Relaxed structures from a DFT study of Br on Se's site in Ge4Se3S (P-1)

They can include metastable forms and reference structures, such as a clean host or a free molecule. Learned potentials proposed many of the starting structures, and made any amorphous part.

A periodic cell (BrGe32S8Se23, charge -1), relaxed in HSE06:
64
Lattice="-11.7588 0.0165 -0.0215 3.5389 -2.9523 -10.8487 -3.7098 -11.5476 0.0072" pbc="T T T"
Ge -0.326 -13.884 -10.593
Ge -5.922 -13.437 -9.485
Ge -9.402 -10.536 -9.459
Ge -1.065 -7.742 -9.476
Ge -6.984 -7.568 -9.509
Se -2.594 -13.928 -9.39
Ge -3.432 -10.572 -9.424
Ge -4.574 -4.751 -9.373
Se -0.11 -10.901 -9.279
Ge 1.269 -4.889 -9.329
Se -5.956 -10.911 -9.201
Se -3.562 -8.063 -9.152
Se -9.447 -7.99 -9.182
Se -1.222 -5.191 -9.176
Se -8.416 -13.787 -9.137
Se -7.089 -5.032 -9.139
S -2.961 -10.98 -7.081
S -8.901 -10.888 -7.067
Se -6.535 -7.963 -6.994
Se -0.651 -8.003 -6.967
S -9.99 -5.121 -7.004
S -4.09 -5.147 -7.012
Se -7.646 -2.199 -7.003
Se -1.676 -2.231 -7.001
Ge -2.837 -13.381 -6.881
Ge -0.561 -10.554 -6.862
Ge -6.529 -10.506 -6.744
Ge -9.897 -7.538 -6.683
Ge -4.032 -7.55 -6.66
Ge -1.695 -4.789 -6.701
Ge -8.855 -13.287 -6.648
Ge -7.587 -4.71 -6.631
Ge -8.713 -1.379 -4.77
Ge -6.85 -12.649 -4.26
Ge -4.332 -9.806 -4.094
Ge -10.274 -9.668 -4.101
Ge -7.862 -6.795 -4.069
Ge -11.246 -3.979 -4.051
Ge -2.02 -7 -4.041
Ge -5.371 -3.964 -4.036
Se -10.107 -12.254 -3.906
S -8.831 -3.669 -3.887
S -1.966 -9.435 -3.8
S -7.892 -9.209 -3.776
Se -11.224 -6.552 -3.848
Se -4.383 -12.31 -3.692
Se -5.33 -6.485 -3.694
S -3.013 -3.45 -3.711
Se -3.771 -0.474 -1.761
Br -9.443 -0.626 -1.686
Se -4.961 -9.376 -1.612
Se -10.783 -9.333 -1.619
Se -2.291 -6.635 -1.558
Se -8.336 -6.367 -1.587
Se -11.594 -3.73 -1.56
Se -5.944 -3.502 -1.605
Ge -13.308 -9.563 -1.45
Ge -8.48 -3.831 -1.482
Ge -7.567 -9.553 -1.426
Ge -2.401 -3.597 -1.354
Ge -6.242 -0.98 -1.393
Ge -10.853 -6.74 -1.327
Ge -1.121 -1.373 -1.3
Ge -4.727 -6.84 -1.12

A periodic cell (BrGe32S8Se23, charge +1), relaxed in DD-RSH-CAM:
64
Lattice="-11.7588 0.0165 -0.0215 3.5389 -2.9523 -10.8487 -3.7098 -11.5476 0.0072" pbc="T T T"
Ge -11.808 -13.38 -9.55
Ge -5.917 -13.405 -9.534
Ge -3.473 -10.544 -9.459
Ge -1.099 -7.66 -9.527
Ge -6.973 -7.631 -9.536
Ge -9.316 -10.563 -9.418
Ge -4.522 -4.784 -9.397
Ge 1.359 -4.822 -9.415
Se -8.405 -13.793 -9.178
Se -2.517 -13.818 -9.225
Se -5.99 -10.882 -9.215
Se -0.1 -10.896 -9.197
Se -9.466 -8.033 -9.215
Se -3.598 -8.013 -9.213
Se -7.048 -5.1 -9.199
Se -1.162 -5.13 -9.211
S -8.87 -10.907 -7.05
S -3.027 -10.914 -7.076
S -9.958 -5.161 -7.07
Se -6.55 -7.968 -7.023
Se -0.682 -7.99 -7.003
S -4.07 -5.14 -7.039
Se -7.584 -2.252 -6.99
Se -1.754 -2.201 -7.018
Ge -2.968 -13.312 -6.755
Ge -8.746 -13.304 -6.676
Ge -6.489 -10.504 -6.716
Ge -0.656 -10.512 -6.731
Ge -9.912 -7.567 -6.707
Ge -4.028 -7.553 -6.7
Ge -7.574 -4.84 -6.702
Ge -1.689 -4.752 -6.713
Ge -8.734 -1.371 -4.732
Ge -11.297 -3.945 -4.176
Ge -3.098 -1.18 -4.163
Ge -10.243 -9.751 -4.137
Ge -4.393 -9.717 -4.115
Ge -7.911 -6.938 -4.139
Ge -2.033 -6.915 -4.148
Ge -5.41 -3.985 -4.143
S -8.899 -3.647 -3.877
Se -10.092 -12.289 -3.843
Se -4.288 -12.267 -3.828
S -7.872 -9.341 -3.773
S -2.003 -9.324 -3.785
Se -11.27 -6.479 -3.842
Se -5.381 -6.525 -3.832
S -3.031 -3.589 -3.798
Se -11.846 -3.547 -1.666
Br -9.514 -0.581 -1.659
Se -4.909 -9.364 -1.616
Se -10.814 -9.325 -1.641
Se -2.462 -6.48 -1.627
Se -8.341 -6.447 -1.635
Se -5.927 -3.625 -1.645
Se -3.525 -0.698 -1.636
Ge -8.456 -3.914 -1.468
Ge -7.427 -9.704 -1.404
Ge -13.334 -9.476 -1.444
Ge -2.606 -3.933 -1.42
Ge -10.844 -6.79 -1.327
Ge -4.973 -6.829 -1.317
Ge -6.015 -1.114 -1.311
Ge -0.336 -1.066 -1.337

A periodic cell (BrGe32S8Se23, charge -1), relaxed in DD-RSH-CAM:
64
Lattice="-11.7588 0.0165 -0.0215 3.5389 -2.9523 -10.8487 -3.7098 -11.5476 0.0072" pbc="T T T"
Ge -0.313 -13.863 -10.577
Ge -5.921 -13.439 -9.495
Ge -9.402 -10.54 -9.464
Ge -1.067 -7.744 -9.487
Ge -6.986 -7.569 -9.522
Se -2.592 -13.925 -9.383
Ge -3.43 -10.574 -9.428
Ge -4.569 -4.755 -9.374
Se -0.118 -10.905 -9.278
Ge 1.273 -4.889 -9.333
Se -5.956 -10.911 -9.2
Se -9.451 -7.992 -9.18
Se -1.221 -5.188 -9.18
Se -8.416 -13.788 -9.136
Se -3.564 -8.063 -9.148
Se -7.088 -5.03 -9.141
S -2.965 -10.976 -7.075
S -8.903 -10.885 -7.064
Se -6.537 -7.961 -6.996
Se -0.655 -8 -6.966
S -9.99 -5.119 -7.001
S -4.089 -5.144 -7.004
Se -7.649 -2.197 -7.011
Se -1.679 -2.231 -6.999
Ge -2.838 -13.378 -6.866
Ge -0.567 -10.552 -6.85
Ge -6.529 -10.506 -6.736
Ge -9.898 -7.536 -6.669
Ge -1.694 -4.791 -6.693
Ge -8.856 -13.284 -6.639
Ge -4.033 -7.547 -6.645
Ge -7.586 -4.71 -6.624
Ge -8.719 -1.373 -4.776
Ge -6.847 -12.657 -4.276
Ge -4.332 -9.805 -4.111
Ge -10.274 -9.668 -4.107
Ge -2.017 -7.004 -4.055
Ge -7.863 -6.798 -4.08
Ge -11.247 -3.981 -4.061
Ge -5.374 -3.963 -4.046
Se -10.106 -12.255 -3.904
S -8.833 -3.667 -3.893
S -1.966 -9.437 -3.807
S -7.893 -9.21 -3.779
Se -11.219 -6.557 -3.849
Se -4.377 -12.313 -3.701
Se -5.327 -6.485 -3.694
S -3.016 -3.459 -3.72
Se -3.764 -0.476 -1.764
Br -9.444 -0.629 -1.688
Se -4.96 -9.372 -1.618
Se -10.785 -9.336 -1.614
Se -2.283 -6.635 -1.559
Se -8.332 -6.366 -1.587
Se -11.595 -3.734 -1.56
Se -5.944 -3.505 -1.604
Ge -13.315 -9.558 -1.45
Ge -8.485 -3.827 -1.481
Ge -7.568 -9.549 -1.422
Ge -2.41 -3.612 -1.357
Ge -6.239 -0.98 -1.381
Ge -10.852 -6.737 -1.315
Ge -1.116 -1.372 -1.298
Ge -4.725 -6.84 -1.104
